Simulation summary

R-3m PtCoO2(01-12) on R-3m NaHF2(01-12) was studied in r2SCAN+rVV10 with HSE06 band edges (remark: this method failed a lab check: a barrier's change between two metals on one substrate), where its barrier height Φ$_{Bn}$ equals 3.95 eV and its barrier height Φ$_{Bp}$ equals 5.46 eV.
Within a dielectric-dependent hybrid+SOC, the interface of β-Al$_{1.25}$In$_{0.25}$Ga$_{0.5}$O$_{3}$ with β-Al$_{1.25}$Ga$_{0.75}$O$_{3}$ on β-Ga$_{2}$O$_{3}$(010) is found to have a CBO (β-Al$_{1.25}$Ga$_{0.75}$O$_{3}$ relative to β-Al$_{1.25}$In$_{0.25}$Ga$_{0.5}$O$_{3}$) of 0.520 eV, a calculated band gap of β-Al$_{1.25}$In$_{0.25}$Ga$_{0.5}$O$_{3}$ of 5.919 eV and a calculated band gap of β-Al$_{1.25}$Ga$_{0.75}$O$_{3}$ of 6.367 eV.
Within r2SCAN+rVV10, cubic ScAl$_{3}$(110) on η′-Cu$_{6}$Sn$_{5}$(100) is found to have a work of separation of 2.18 J/m^2, a shortest nearest-neighbour distance across the interface of 2.57 angstrom and a contact potential difference V$_{CPD}$ of -0.99 eV.
Within HSE06+SOC, the interface of In$_{0.375}$Al$_{0.0625}$Ga$_{0.5625}$P with GaAs$_{0.8125}$P$_{0.1875}$ on GaAs(001) is found to have a CBO (GaAs$_{0.8125}$P$_{0.1875}$ relative to In$_{0.375}$Al$_{0.0625}$Ga$_{0.5625}$P) of -0.192 eV, a VBO (In$_{0.375}$Al$_{0.0625}$Ga$_{0.5625}$P relative to GaAs$_{0.8125}$P$_{0.1875}$) of -0.397 eV, a calculated band gap of In$_{0.375}$Al$_{0.0625}$Ga$_{0.5625}$P of 2.049 eV and a calculated band gap of GaAs$_{0.8125}$P$_{0.1875}$ of 1.459 eV.
Within r2SCAN+rVV10 with HSE06 band edges, the interface between Fe(110) and bixbyite-structured Y$_{2}$O$_{3}$(110) is found to have a barrier height Φ$_{Bn}$ of 2.13 eV.
Within r2SCAN, the HfSiO$_{4}$–crystalline TiWC$_{2}$ interface, interfacial oxygen 7 nm⁻² (remark: a learned potential made the glass; this method failed its lab check) is found to have an EWF of 4.473 eV.
Within r2SCAN+rVV10, orthorhombic AlInN$_{2}$(100) [wurtzite (11-20)] on tetragonal BaTe$_{3}$(001) is found to have a work of separation of 0.89 J/m^2, a shortest nearest-neighbour distance across the interface of 2.12 angstrom and an interface dipole potential of -0.66 eV.
hexagonal LaGa$_{2}$(0001) on rhombohedral CrBr$_{3}$(0001) was studied in r2SCAN+rVV10 (remark: this method failed a lab check: work of separation), where its work of separation equals 1.92 J/m^2.
Si0.8125Ge0.15625Sn0.03125/Si on Si(001) was studied in HSE06+SOC, where its CBO (Si relative to Si$_{0.8125}$Ge$_{0.15625}$Sn$_{0.03125}$) equals -0.033 eV, its VBO (Si$_{0.8125}$Ge$_{0.15625}$Sn$_{0.03125}$ relative to Si) equals 0.297 eV, its calculated band gap of Si$_{0.8125}$Ge$_{0.15625}$Sn$_{0.03125}$ equals 0.858 eV and its calculated band gap of Si equals 1.123 eV.
Within r2SCAN, the Al$_{2}$O$_{3}$–crystalline W$_{3}$Al interface, interfacial oxygen 2 nm⁻² (remark: a learned potential made the glass; this method failed its lab check) is found to have an EWF of 4.408 eV.
Within r2SCAN+rVV10 with HSE06 band edges, a bilayer with PtTeS on top of PtSeTe (remark: unreliable, as it has next to no gap; this method failed a lab check: barrier for holes) is found to have a VBO (PtSeTe relative to PtTeS) of 1.185 eV.
the interface of GaAs$_{0.8125}$P$_{0.1875}$ with In$_{0.125}$Al$_{0.875}$As on GaAs(001) was studied in HSE06+SOC, where its CBO (In$_{0.125}$Al$_{0.875}$As relative to GaAs$_{0.8125}$P$_{0.1875}$) equals 0.046 eV, its VBO (GaAs$_{0.8125}$P$_{0.1875}$ relative to In$_{0.125}$Al$_{0.875}$As) equals 0.363 eV, its calculated band gap of GaAs$_{0.8125}$P$_{0.1875}$ equals 1.459 eV and its calculated band gap of In$_{0.125}$Al$_{0.875}$As equals 1.869 eV.
Within r2SCAN+rVV10, rhombohedral YOF(0001) on hexagonal WSe$_{2}$(0001) is found to have a work of separation of 0.28 J/m^2, a shortest nearest-neighbour distance across the interface of 3.10 angstrom and an interface dipole potential of -0.04 eV.
HfGe on AlSb(001) was studied in r2SCAN, where its interface energy equals 0.99 J/m^2.
Within r2SCAN, Au/InP(100) is found to have an interface energy of 0.39 J/m^2.
the HfO$_{2}$–crystalline Nb$_{3}$Pb interface, interfacial oxygen 4.5 nm⁻² was studied in r2SCAN (remark: a learned potential made the glass), where its separated-electrode WF equals 4.539 eV and its unrelaxed W$_{sep}$ equals 2.284 J/m^2.
the HfO$_{2}$–crystalline Cu$_{3}$Ir interface was studied in r2SCAN with HSE06 band edges (remark: a learned potential made the glass; doubtful), where its barrier height Φ$_{Bp}$ equals 3.122 eV.
cubic Cu$_{3}$VS$_{4}$(100) covered by chalcopyrite CaGeN$_{2}$(001) was studied in r2SCAN+rVV10 with HSE06 band edges, where its VBO (CaGeN$_{2}$ relative to Cu$_{3}$VS$_{4}$) equals 0.06 eV and its CBO (CaGeN$_{2}$ relative to Cu$_{3}$VS$_{4}$) equals 2.06 eV.
Within HSE06+SOC, the interface of Zn$_{0.6875}$Mg$_{0.3125}$S$_{0.25}$Se$_{0.75}$ with In$_{0.375}$Ga$_{0.625}$P on Ge(110) is found to have a VBO (Zn$_{0.6875}$Mg$_{0.3125}$S$_{0.25}$Se$_{0.75}$ relative to In$_{0.375}$Ga$_{0.625}$P) of -0.858 eV, a calculated band gap of Zn$_{0.6875}$Mg$_{0.3125}$S$_{0.25}$Se$_{0.75}$ of 2.764 eV and a calculated band gap of In$_{0.375}$Ga$_{0.625}$P of 1.941 eV.
orthorhombic BaNb$_{2}$O$_{6}$(010) covered by cubic PbSe(110) was studied in r2SCAN+rVV10 with HSE06 band edges, where its VBO (PbSe relative to BaNb$_{2}$O$_{6}$) equals 3.31 eV.
Within r2SCAN+rVV10, rhombohedral SbI$_{3}$(01$\bar{1}$2) on tetragonal PbTiO$_{3}$(100) is found to have a work of separation of 0.30 J/m^2, a shortest nearest-neighbour distance across the interface of 2.89 angstrom and an interface dipole potential of -0.16 eV.
Within r2SCAN+rVV10 with HSE06 band edges, F-43m ZnS(110) on P-3m1 Pr2O2S(01-11) (remark: 4f levels left out) is found to have a VBO (ZnS relative to Pr$_{2}$O$_{2}$S) of 0.20 eV and a CBO (ZnS relative to Pr$_{2}$O$_{2}$S) of -0.27 eV.
TaN(10$\bar{1}$0) (P$\bar{6}$2m) on monoclinic Sc$_{2}$Si$_{2}$O$_{7}$(110) was studied in r2SCAN+rVV10 (remark: this method failed a lab check: work of separation), where its work of separation equals 2.65 J/m^2.
hexagonal Pt$_{2}$Si$_{3}$(10$\bar{1}$0) on cubic AgCl(100) was studied in r2SCAN+rVV10, where its shortest nearest-neighbour distance across the interface equals 2.12 angstrom and its interface dipole potential equals -0.65 eV.
Ni2Ge on In2AsP(001) was studied in r2SCAN, where its interface energy equals 0.89 J/m^2.
Within r2SCAN, BiLa on amorphous Al2O3 (remark: a learned potential made the glass) is found to have a separated-electrode WF of 2.671 eV and an unrelaxed W$_{sep}$ of 1.832 J/m^2.
the interface between Rh(001) and tugarinovite-structured WO$_{2}$(111) was studied in r2SCAN+rVV10, where its equilibrium interface separation d$_{eq}$ equals 1.94 angstrom.
Within r2SCAN with HSE06 band edges, crystalline Ti3Ag on amorphous HfO2 with 2 O/nm² between them (remark: a learned potential made the glass; doubtful) is found to have a barrier height Φ$_{Bp}$ of 4.31 eV.
α-Ga(111) on rhombohedral RbNdS$_{2}$(10$\bar{1}$4) was studied in r2SCAN+rVV10, where its shortest nearest-neighbour distance across the interface equals 2.35 angstrom and its interface dipole potential equals 1.61 eV.
Within r2SCAN, the Al$_{2}$O$_{3}$–crystalline WZrC$_{2}$ interface, interfacial oxygen 4.5 nm⁻² (remark: a learned potential made the glass) is found to have a separated-electrode WF of 4.703 eV.
Within r2SCAN+rVV10, hexagonal WN(0001) on trigonal BaMg$_{2}$Bi$_{2}$(0001) is found to have a shortest nearest-neighbour distance across the interface of 2.87 angstrom and an interface dipole potential of 2.20 eV.
YB$_{2}$/3C-SiC(100) was studied in r2SCAN, where its interface energy equals 2.01 J/m^2.